Computed values

Formula, Case, Method, Remark, Length of the shortest cobalt–carbon bond [Å], Distance from Co to its farthest bonded C neighbor [Å], Co-Co bond distance [Å], Perpendicular height above the outermost heavy atom of the adsorbate-free substrate [Å]
clean RuAl(110), "Co atom (bonded to 5 C and Co) of intact adsorbed dicobalt hexacarbonyl tert-butylacetylene, 1.00 nm⁻² coverage", r2SCAN+rVV10, "at best metastable, as a reacted form is lower", 1.75, 1.97, 2.50, 3.9